First-principles data

r2SCAN meta-GGA gives LaZn3As3 in Pnma, No. 62 a density of 6.22 g cm⁻³, a decomposition energy (negative if stable) of -37 meV per atom and an atomisation energy per atom of 3.14 eV atom⁻¹.